Crystal  System  Functional  Remark  Scatter (1σ) of the core-level O 1s binding-energy shift (over 63 sites) [eV]
amorphous InGaZnO4  O atom (of those within 4 Å) whose 1s level changes most at interstitial H (charge -1)  HSE06 ΔSCF on r²SCAN geometries  not checked against measurements; a learned potential made the glass; some sites aren't minima in HSE06; some sites include a lasting rearrangement of the glass; most sites probably have a lower form  0.47